Calculated properties

Ti4Co3IrAs4 (P-43m) / LDA (remark: doubtful: it includes the strain energy of another functional's geometry) / E_f: -0.86 eV/atom
Fe2CrTiTa4 (P4/mmm) / rMS-RPBEl (remark: doubtful: it includes the strain energy of another functional's geometry) / E_f: -0.10 eV/atom